With r2SCAN+rVV10, we obtain for pyridine adsorbed on hydroxylated monoclinic ZrO2(001), with 7.5 bridging OH per nm² (coverage 0.93 per nm², intact) a shortest bond length between an N atom of the adsorbate and an Zr atom of the surface of 2.46 Å.